HSE06 predicts that orthorhombic-II hafnium dioxide has a lattice thermal conductivity in its best direction at 300 K by the Boltzmann equation in HSE06 of 8.20 W/(m K).
HSE06 predicts that AgIn5Se8 (P-42m) (temperature: 300) has a lattice thermal conductivity in its best direction at 300 K by the Boltzmann equation in HSE06 of 3.06 W/(m K), a mean lattice thermal conductivity with one isotope of each element at 300 K by the Boltzmann equation in HSE06 of 2.55 W/(m K), a share of the heat-carrying phonons' scattering that is by four-phonon collisions at 300 K by the Boltzmann equation in HSE06 of 19.4 %, a free path beyond which half of the heat is carried at 300 K by the Boltzmann equation in HSE06 of 65.2 nm, a lattice thermal conductivity along a at 300 K by the Boltzmann equation in HSE06 of 3.06 W/(m K) and a lattice thermal conductivity along b at 300 K by the Boltzmann equation in HSE06 of 3.06 W/(m K).
HSE06 predicts that Cu₂BeGeTe₄ (I4̄2m) (temperature: 300) (remark: k-mesh untested) has a lattice thermal conductivity in its best direction at 300 K by the Boltzmann equation in HSE06 of 12.74 W/(m K), a mean lattice thermal conductivity with one isotope of each element at 300 K by the Boltzmann equation in HSE06 of 11.86 W/(m K), a lattice thermal conductivity along a at 300 K by the Boltzmann equation in HSE06 of 12.74 W/(m K), a lattice thermal conductivity along b at 300 K by the Boltzmann equation in HSE06 of 12.74 W/(m K) and a lattice thermal conductivity along c at 300 K by the Boltzmann equation in HSE06 of 9.11 W/(m K).
HSE06 predicts that PrZnSbO (P4/nmm) has a lattice thermal conductivity in its best direction at 300 K by the Boltzmann equation in HSE06 of 4.20 W/(m K).
HSE06 predicts that RuAl₃ (P4₂/mnm) has a lattice thermal conductivity in its best direction at 300 K by the Boltzmann equation in HSE06 of 9.65 W/(m K).
HSE06 predicts that neodymium dioxycarbonate (Nd₂O₂(CO₃)) (Cmcm) has a lattice thermal conductivity in its best direction at 300 K by the Boltzmann equation in HSE06 of 3.63 W/(m K).
HSE06 predicts that BaFeTeO₆ (C2) (temperature: 300) (remark: without scattering by spins) has a lattice thermal conductivity in its best direction at 300 K by the Boltzmann equation in HSE06 of 6.25 W/(m K), a mean lattice thermal conductivity with one isotope of each element at 300 K by the Boltzmann equation in HSE06 of 5.23 W/(m K), a lattice thermal conductivity along a at 300 K by the Boltzmann equation in HSE06 of 6.25 W/(m K), a lattice thermal conductivity along b at 300 K by the Boltzmann equation in HSE06 of 5.80 W/(m K) and a lattice thermal conductivity along c at 300 K by the Boltzmann equation in HSE06 of 3.52 W/(m K).
HSE06 predicts that BiAlTeO₆ (P312) (temperature: 300) has a lattice thermal conductivity in its best direction at 300 K by the Boltzmann equation in HSE06 of 6.61 W/(m K), a mean lattice thermal conductivity with one isotope of each element at 300 K by the Boltzmann equation in HSE06 of 6.05 W/(m K), a share of the heat-carrying phonons' scattering that is by four-phonon collisions at 300 K by the Boltzmann equation in HSE06 of 8.7 %, a free path beyond which half of the heat is carried at 300 K by the Boltzmann equation in HSE06 of 15.8 nm, a lattice thermal conductivity along a at 300 K by the Boltzmann equation in HSE06 of 6.61 W/(m K) and a lattice thermal conductivity along b at 300 K by the Boltzmann equation in HSE06 of 6.61 W/(m K).
HSE06 predicts that NaInNb(PO4)3 (R-3) (temperature: 300) has a lattice thermal conductivity in its best direction at 300 K by the Boltzmann equation in HSE06 of 1.27 W/(m K), a mean lattice thermal conductivity with one isotope of each element at 300 K by the Boltzmann equation in HSE06 of 1.17 W/(m K), a share of the heat-carrying phonons' scattering that is by four-phonon collisions at 300 K by the Boltzmann equation in HSE06 of 28.5 %, a free path beyond which half of the heat is carried at 300 K by the Boltzmann equation in HSE06 of 1.7 nm, a lattice thermal conductivity along a at 300 K by the Boltzmann equation in HSE06 of 1.27 W/(m K) and a lattice thermal conductivity along b at 300 K by the Boltzmann equation in HSE06 of 1.27 W/(m K).
HSE06 predicts that grossite (CA2) (temperature: 300) has a lattice thermal conductivity in its best direction at 300 K by the Boltzmann equation in HSE06 of 12.24 W/(m K), a mean lattice thermal conductivity with one isotope of each element at 300 K by the Boltzmann equation in HSE06 of 9.82 W/(m K), a share of the heat-carrying phonons' scattering that is by four-phonon collisions at 300 K by the Boltzmann equation in HSE06 of 6.5 %, a free path beyond which half of the heat is carried at 300 K by the Boltzmann equation in HSE06 of 42.0 nm, a lattice thermal conductivity along a at 300 K by the Boltzmann equation in HSE06 of 8.92 W/(m K) and a lattice thermal conductivity along b at 300 K by the Boltzmann equation in HSE06 of 8.21 W/(m K).
HSE06 predicts that Ca2HfO4 (Pbam) has a lattice thermal conductivity in its best direction at 300 K by the Boltzmann equation in HSE06 of 13.97 W/(m K).
HSE06 predicts that MgAu2O4 (I41/amd) has a lattice thermal conductivity in its best direction at 300 K by the Boltzmann equation in HSE06 of 44.03 W/(m K).
HSE06 predicts that CaAgAs (Pnma) (temperature: 300) has a lattice thermal conductivity in its best direction at 300 K by the Boltzmann equation in HSE06 of 1.54 W/(m K), a mean lattice thermal conductivity with one isotope of each element at 300 K by the Boltzmann equation in HSE06 of 1.31 W/(m K), a share of the heat-carrying phonons' scattering that is by four-phonon collisions at 300 K by the Boltzmann equation in HSE06 of 10.0 %, a free path beyond which half of the heat is carried at 300 K by the Boltzmann equation in HSE06 of 32.6 nm, a lattice thermal conductivity along a at 300 K by the Boltzmann equation in HSE06 of 1.19 W/(m K) and a lattice thermal conductivity along b at 300 K by the Boltzmann equation in HSE06 of 1.54 W/(m K).
HSE06 predicts that AgZnGaTe₃ (I4̄2d) (temperature: 300, grain: 20) has a lattice thermal conductivity in its best direction at 300 K by the Boltzmann equation in HSE06 of 3.21 W/(m K), a mean lattice thermal conductivity with one isotope of each element at 300 K by the Boltzmann equation in HSE06 of 3.01 W/(m K), a share of the heat-carrying phonons' scattering that is by four-phonon collisions at 300 K by the Boltzmann equation in HSE06 of 17.4 %, a free path beyond which half of the heat is carried at 300 K by the Boltzmann equation in HSE06 of 165.5 nm, a lattice thermal conductivity along a at 300 K by the Boltzmann equation in HSE06 of 3.21 W/(m K) and a lattice thermal conductivity along b at 300 K by the Boltzmann equation in HSE06 of 3.21 W/(m K).
HSE06 gives calcium scandium oxide (CaSc₂O₄) (Pnma) a lattice thermal conductivity in its best direction at 300 K by the Boltzmann equation in HSE06 of 11.07 W/(m K).
HSE06 predicts that Cu2HgGeTe3S (Cm) (temperature: 300) (remark: k-mesh untested) has a lattice thermal conductivity in its best direction at 300 K by the Boltzmann equation in HSE06 of 1.58 W/(m K), a mean lattice thermal conductivity with one isotope of each element at 300 K by the Boltzmann equation in HSE06 of 1.50 W/(m K), a lattice thermal conductivity along a at 300 K by the Boltzmann equation in HSE06 of 1.55 W/(m K), a lattice thermal conductivity along b at 300 K by the Boltzmann equation in HSE06 of 1.55 W/(m K) and a lattice thermal conductivity along c at 300 K by the Boltzmann equation in HSE06 of 1.49 W/(m K).
HSE06 gives CsCeCuS₃ (Cmcm) (temperature: 300) a lattice thermal conductivity in its best direction at 300 K by the Boltzmann equation in HSE06 of 2.59 W/(m K), a mean lattice thermal conductivity with one isotope of each element at 300 K by the Boltzmann equation in HSE06 of 1.71 W/(m K), a share of the heat-carrying phonons' scattering that is by four-phonon collisions at 300 K by the Boltzmann equation in HSE06 of 17.8 %, a free path beyond which half of the heat is carried at 300 K by the Boltzmann equation in HSE06 of 11.6 nm, a lattice thermal conductivity along a at 300 K by the Boltzmann equation in HSE06 of 2.59 W/(m K) and a lattice thermal conductivity along b at 300 K by the Boltzmann equation in HSE06 of 0.68 W/(m K).
HSE06 gives RaZnOSe (Cmcm) a lattice thermal conductivity in its best direction at 300 K by the Boltzmann equation in HSE06 of 2.61 W/(m K).
HSE06 predicts that M-YTaO4 (C2/c) (temperature: 300) has a lattice thermal conductivity in its best direction at 300 K by the Boltzmann equation in HSE06 of 6.46 W/(m K), a mean lattice thermal conductivity with one isotope of each element at 300 K by the Boltzmann equation in HSE06 of 5.56 W/(m K), a share of the heat-carrying phonons' scattering that is by four-phonon collisions at 300 K by the Boltzmann equation in HSE06 of 4.7 %, a free path beyond which half of the heat is carried at 300 K by the Boltzmann equation in HSE06 of 20.2 nm, a lattice thermal conductivity along a at 300 K by the Boltzmann equation in HSE06 of 6.45 W/(m K) and a lattice thermal conductivity along b at 300 K by the Boltzmann equation in HSE06 of 4.19 W/(m K).
HSE06 gives yttrium orthoborate (YBO₃) (Cmcm) a lattice thermal conductivity in its best direction at 300 K by the Boltzmann equation in HSE06 of 9.23 W/(m K).
HSE06 gives YMoN₃ (C2/c) a lattice thermal conductivity in its best direction at 300 K by the Boltzmann equation in HSE06 of 9.79 W/(m K).
HSE06 gives AgIn₂AsTe₂ (I4̄m2) (temperature: 300) a lattice thermal conductivity in its best direction at 300 K by the Boltzmann equation in HSE06 of 3.16 W/(m K), a mean lattice thermal conductivity with one isotope of each element at 300 K by the Boltzmann equation in HSE06 of 2.68 W/(m K), a share of the heat-carrying phonons' scattering that is by four-phonon collisions at 300 K by the Boltzmann equation in HSE06 of 24.2 %, a free path beyond which half of the heat is carried at 300 K by the Boltzmann equation in HSE06 of 34.9 nm, a lattice thermal conductivity along a at 300 K by the Boltzmann equation in HSE06 of 3.16 W/(m K) and a lattice thermal conductivity along b at 300 K by the Boltzmann equation in HSE06 of 3.16 W/(m K).
HSE06 gives Tb₃AlS₆ (Cmc2₁) (temperature: 300) a lattice thermal conductivity in its best direction at 300 K by the Boltzmann equation in HSE06 of 3.53 W/(m K), a mean lattice thermal conductivity with one isotope of each element at 300 K by the Boltzmann equation in HSE06 of 3.06 W/(m K), a share of the heat-carrying phonons' scattering that is by four-phonon collisions at 300 K by the Boltzmann equation in HSE06 of 5.3 %, a free path beyond which half of the heat is carried at 300 K by the Boltzmann equation in HSE06 of 65.4 nm, a lattice thermal conductivity along a at 300 K by the Boltzmann equation in HSE06 of 3.24 W/(m K) and a lattice thermal conductivity along b at 300 K by the Boltzmann equation in HSE06 of 2.38 W/(m K).
HSE06 gives Cu2ZnSnTe2Se2 (C2) (temperature: 300) a lattice thermal conductivity in its best direction at 300 K by the Boltzmann equation in HSE06 of 5.64 W/(m K), a mean lattice thermal conductivity with one isotope of each element at 300 K by the Boltzmann equation in HSE06 of 5.41 W/(m K), a share of the heat-carrying phonons' scattering that is by four-phonon collisions at 300 K by the Boltzmann equation in HSE06 of 13.6 %, a free path beyond which half of the heat is carried at 300 K by the Boltzmann equation in HSE06 of 107.2 nm, a lattice thermal conductivity along a at 300 K by the Boltzmann equation in HSE06 of 5.22 W/(m K) and a lattice thermal conductivity along b at 300 K by the Boltzmann equation in HSE06 of 5.47 W/(m K).
HSE06 gives TbBiO₃ (R3c) (temperature: 300) a lattice thermal conductivity in its best direction at 300 K by the Boltzmann equation in HSE06 of 4.39 W/(m K), a mean lattice thermal conductivity with one isotope of each element at 300 K by the Boltzmann equation in HSE06 of 4.20 W/(m K), a share of the heat-carrying phonons' scattering that is by four-phonon collisions at 300 K by the Boltzmann equation in HSE06 of 8.6 %, a free path beyond which half of the heat is carried at 300 K by the Boltzmann equation in HSE06 of 51.8 nm, a lattice thermal conductivity along a at 300 K by the Boltzmann equation in HSE06 of 4.39 W/(m K) and a lattice thermal conductivity along b at 300 K by the Boltzmann equation in HSE06 of 4.39 W/(m K).
HSE06 predicts that ScAlCO (R3̄m) (temperature: 300, grain: 20) has a lattice thermal conductivity in its best direction at 300 K by the Boltzmann equation in HSE06 of 20.77 W/(m K), a mean lattice thermal conductivity with one isotope of each element at 300 K by the Boltzmann equation in HSE06 of 19.75 W/(m K), a share of the heat-carrying phonons' scattering that is by four-phonon collisions at 300 K by the Boltzmann equation in HSE06 of 3.9 %, a free path beyond which half of the heat is carried at 300 K by the Boltzmann equation in HSE06 of 58.1 nm, a lattice thermal conductivity along a at 300 K by the Boltzmann equation in HSE06 of 20.77 W/(m K) and a lattice thermal conductivity along b at 300 K by the Boltzmann equation in HSE06 of 20.77 W/(m K).
HSE06 predicts that Mg₃Ga₂S₆ (R3) (temperature: 300) has a lattice thermal conductivity in its best direction at 300 K by the Boltzmann equation in HSE06 of 6.35 W/(m K), a mean lattice thermal conductivity with one isotope of each element at 300 K by the Boltzmann equation in HSE06 of 6.35 W/(m K), a share of the heat-carrying phonons' scattering that is by four-phonon collisions at 300 K by the Boltzmann equation in HSE06 of 8.0 %, a free path beyond which half of the heat is carried at 300 K by the Boltzmann equation in HSE06 of 102.3 nm, a lattice thermal conductivity along a at 300 K by the Boltzmann equation in HSE06 of 6.35 W/(m K) and a lattice thermal conductivity along b at 300 K by the Boltzmann equation in HSE06 of 6.35 W/(m K).
HSE06 predicts that MgHgSeS (P3m1) (temperature: 300) has a lattice thermal conductivity in its best direction at 300 K by the Boltzmann equation in HSE06 of 3.87 W/(m K), a mean lattice thermal conductivity with one isotope of each element at 300 K by the Boltzmann equation in HSE06 of 3.34 W/(m K), a share of the heat-carrying phonons' scattering that is by four-phonon collisions at 300 K by the Boltzmann equation in HSE06 of 28.0 %, a free path beyond which half of the heat is carried at 300 K by the Boltzmann equation in HSE06 of 14.3 nm, a lattice thermal conductivity along a at 300 K by the Boltzmann equation in HSE06 of 3.87 W/(m K) and a lattice thermal conductivity along b at 300 K by the Boltzmann equation in HSE06 of 3.87 W/(m K).
HSE06 predicts that MgPdTe (F4̄3m) (temperature: 300) (remark: without scattering by electrons; metallic, and in good metals electrons carry most of the heat; the lattice part leaves out scattering by electrons, so may be too high) has a lattice thermal conductivity in its best direction at 300 K by the Boltzmann equation in HSE06 of 4.89 W/(m K), a mean lattice thermal conductivity with one isotope of each element at 300 K by the Boltzmann equation in HSE06 of 4.96 W/(m K), a lattice thermal conductivity along a at 300 K by the Boltzmann equation in HSE06 of 4.89 W/(m K), a lattice thermal conductivity along b at 300 K by the Boltzmann equation in HSE06 of 4.89 W/(m K) and a lattice thermal conductivity along c at 300 K by the Boltzmann equation in HSE06 of 4.89 W/(m K).
HSE06 predicts that LuInO₃ (Ibca) (temperature: 300) has a lattice thermal conductivity in its best direction at 300 K by the Boltzmann equation in HSE06 of 10.10 W/(m K), a mean lattice thermal conductivity with one isotope of each element at 300 K by the Boltzmann equation in HSE06 of 9.50 W/(m K), a share of the heat-carrying phonons' scattering that is by four-phonon collisions at 300 K by the Boltzmann equation in HSE06 of 2.9 %, a free path beyond which half of the heat is carried at 300 K by the Boltzmann equation in HSE06 of 110.7 nm, a lattice thermal conductivity along a at 300 K by the Boltzmann equation in HSE06 of 10.10 W/(m K) and a lattice thermal conductivity along b at 300 K by the Boltzmann equation in HSE06 of 9.55 W/(m K).
HSE06 predicts that Y₄Zr₃O₁₂ (P1̄) has a lattice thermal conductivity in its best direction at 300 K by the Boltzmann equation in HSE06 of 3.52 W/(m K).
HSE06 predicts that AZTS (Ag₂ZnSnS₄) (I4̄2m) has a lattice thermal conductivity in its best direction at 300 K by the Boltzmann equation in HSE06 of 2.30 W/(m K) and a rise in the lattice thermal conductivity in HSE06 at 300 K with one isotope of each element of 0.9 %.